Crystal, Space group, Theory, Result
SrRhZnGa, R3m, r²SCAN, Bader volume averaged over Sr sites 21.6 Å^3; Bader volume averaged over Rh sites 26.8 Å^3; Bader volume averaged over Zn sites 20.5 Å^3; Bader volume averaged over Ga sites 20.1 Å^3
Y6Fe2In, Immm, r²SCAN, Bader volume averaged over Y sites 22.2 Å^3; Bader volume averaged over Fe sites 29.5 Å^3; Bader volume averaged over In sites 45.9 Å^3
tetragonal ScCo₂As₂ (scandium cobalt arsenide), No. 129, r²SCAN, Bader volume averaged over Sc sites 11.4 Å^3; Bader volume averaged over Co sites 12.8 Å^3; Bader volume averaged over As sites 17.9 Å^3
monoclinic Sr₈AgN₂ (strontium silver nitride), No. 12, r2SCAN+rVV10, Bader volume averaged over Sr sites 45.0 Å^3; Bader volume averaged over Ag sites 60.2 Å^3; Bader volume averaged over N sites 29.7 Å^3
cubic Cd₄Al₆MoO₁₆ (cadmium aluminum molybdenum oxide), No. 217, r²SCAN, Bader volume averaged over Cd sites 17.3 Å^3; Bader volume averaged over Al sites 3.5 Å^3; Bader volume averaged over Mo sites 11.3 Å^3; Bader volume averaged over O sites 18.1 Å^3
orthorhombic Sr-Ru-Ga compound SrRu₂Ga₅, No. 71, r²SCAN, Bader volume averaged over Sr sites 19.1 Å^3; Bader volume averaged over Ru sites 21.3 Å^3; Bader volume averaged over Ga sites 17.4 Å^3
monoclinic La-Ni-In compound La₂Ni₂In₃, No. 12, r²SCAN, Bader volume averaged over La sites 24.0 Å^3; Bader volume averaged over Ni sites 18.5 Å^3; Bader volume averaged over In sites 24.3 Å^3
orthorhombic Mg₂CoRuGe₂ (magnesium cobalt ruthenium germanide), No. 72, r²SCAN, Bader volume averaged over Mg sites 6.4 Å^3; Bader volume averaged over Co sites 14.6 Å^3; Bader volume averaged over Ru sites 20.1 Å^3; Bader volume averaged over Ge sites 25.4 Å^3
Rb2PtS2, Immm, r2SCAN+rVV10, Bader volume averaged over Rb sites 25.9 Å^3; Bader volume averaged over Pt sites 23.6 Å^3; Bader volume averaged over S sites 26.8 Å^3
tetragonal La-Sc-Al compound La₁₂ScAl₃, No. 123, r²SCAN, Bader volume averaged over La sites 30.8 Å^3; Bader volume averaged over Sc sites 28.1 Å^3; Bader volume averaged over Al sites 36.6 Å^3
tetragonal Fr₂MnCl₄ (francium manganese chloride), No. 139, r2SCAN+U+rVV10, Bader volume averaged over Fr sites 41.9 Å^3; Bader volume averaged over Mn sites 11.4 Å^3; Bader volume averaged over Cl sites 31.4 Å^3
orthorhombic Mo₂CrSi₆ (molybdenum chromium silicide), No. 21, r²SCAN, Bader volume averaged over Mo sites 14.1 Å^3; Bader volume averaged over Cr sites 10.2 Å^3; Bader volume averaged over Si sites 12.8 Å^3
monoclinic LiGd₂MoO₆ (lithium gadolinium molybdenum oxide), No. 12, r2SCAN+U, Bader volume averaged over Li sites 2.9 Å^3; Bader volume averaged over Gd sites 14.8 Å^3; Bader volume averaged over Mo sites 9.1 Å^3; Bader volume averaged over O sites 12.9 Å^3
rhombohedral Ta₃VSe₈ (tantalum vanadium selenide), No. 166, r2SCAN+rVV10, Bader volume averaged over Ta sites 13.3 Å^3; Bader volume averaged over V sites 10.4 Å^3; Bader volume averaged over Se sites 27.6 Å^3
hexagonal Ti-Au-Al compound TiAu₃Al₂, No. 194, r²SCAN, Bader volume averaged over Ti sites 11.3 Å^3; Bader volume averaged over Au sites 24.3 Å^3; Bader volume averaged over Al sites 8.0 Å^3
orthorhombic ordered Ba₀.₅Sr₀.₅Au₂, No. 71, r²SCAN, Bader volume averaged over Ba sites 25.5 Å^3; Bader volume averaged over Sr sites 19.5 Å^3; Bader volume averaged over Au sites 29.1 Å^3
orthorhombic Nb₅Si (niobium silicide), No. 65, r²SCAN, Bader volume averaged over Nb sites 16.9 Å^3; Bader volume averaged over Si sites 18.9 Å^3
rhombohedral Ba-Mg-Ag compound Ba₂Mg₃Ag, No. 166, r²SCAN, Bader volume averaged over Ba sites 32.4 Å^3; Bader volume averaged over Mg sites 28.0 Å^3; Bader volume averaged over Ag sites 41.6 Å^3
hexagonal Cr₃S₄ (chromium sulfide), No. 176, r²SCAN, Bader volume averaged over Cr sites 9.7 Å^3; Bader volume averaged over S sites 23.2 Å^3
Ta4SiP, P4/mcc, r²SCAN, Bader volume averaged over Ta sites 15.6 Å^3; Bader volume averaged over Si sites 16.1 Å^3; Bader volume averaged over P sites 15.8 Å^3
rhombohedral BaMnIn₂I₆ (barium manganese indium iodide), No. 146, r2SCAN+U+rVV10, Bader volume averaged over Ba sites 29.3 Å^3; Bader volume averaged over Mn sites 13.8 Å^3; Bader volume averaged over In sites 34.6 Å^3; Bader volume averaged over I sites 52.2 Å^3
ZnSiAs2, R3m, r²SCAN, Bader volume averaged over Zn sites 15.2 Å^3; Bader volume averaged over Si sites 16.0 Å^3; Bader volume averaged over As sites 27.9 Å^3
cubic Fr₂RbGdF₆ (francium rubidium gadolinium fluoride), No. 225, r²SCAN, Bader volume averaged over Fr sites 42.9 Å^3; Bader volume averaged over Rb sites 24.2 Å^3; Bader volume averaged over Gd sites 14.4 Å^3; Bader volume averaged over F sites 18.3 Å^3
monoclinic CaNbWO₆ (calcium niobium tungsten oxide), No. 7, r2SCAN+U, Bader volume averaged over Ca sites 11.3 Å^3; Bader volume averaged over Nb sites 9.4 Å^3; Bader volume averaged over W sites 9.9 Å^3; Bader volume averaged over O sites 13.8 Å^3